DFT results

Task: estimate the DFT-HSE06 result for Si4OCl4 [#10].
Answer: computed least direct gap 2.37 eV